First-principles data

Task: estimate the r2SCAN+rVV10 result for monolayer SnSe in the SnS structure (under -4% biaxial strain, relaxed from a polar initial structure) (remark: not checked against measurements).
Answer: closest Sn–Se contact around 5-coordinate Sn 2.70 Å and longest Sn-Se distance for 5-coordinate Sn 3.17 Å